DFT results

HfTiSr2O6 (Amm2, orthorhombic); GGA-PBE; unit cell dimension a: 8.001 Å; b-axis length: 5.765 Å; c-axis length: 5.819 Å; mass per unit volume: 6.156 g/cm^3; average nearest-neighbour interatomic distance: 2.087 Å
GaAlSbBi (P3m1); GGA-PBE; unit cell dimension a: 4.460 Å; c-axis length: 7.355 Å; mass per unit volume: 5.600 g/cm^3; average nearest-neighbour interatomic distance: 2.727 Å; minimum first-shell coordination distance d_min of Bi: 2.752 Å; first-shell Bi bond distance (max.): 2.786 Å